r2SCAN+rVV10 gives Tl2HgTe (R-3m) a volume of 32.1 Å³ per atom.
r²SCAN gives SnTi2Sc (Cmcm) a volume of 20.5 Å³ per atom.